First-principles data

Q: What does BEEF-vdW give for RuAu3 [Cmmm]?
A: The atomic volume is 17.4 Å^3/atom.

Q: What does HSE06 give for ordered YTiSi$_{0.75}$Ge$_{0.25}$ [I4mm, #107]?
A: The heat of formation is -0.75 eV/atom.

Task: estimate the PBEsol result for Sm$_{3}$YO$_{4}$Br$_{4}$ [I4mm, #107].
Answer: density ρ 6.272 g cm⁻³, average nearest-neighbor distance 2.544 Å, a-axis length 5.468 Å, lattice parameter c 16.35 Å, mean nearest-neighbour (NN) distance of samarium for a coordination number of 4 2.273 Å and mean nearest-neighbour (NN) distance of yttrium for a coordination number of 4 2.217 Å

Q: What does PBEsol give for YCoNi$_{3}$Sn [P2/m, #10]?
A: The atomic volume is 14.7 Å^3/atom.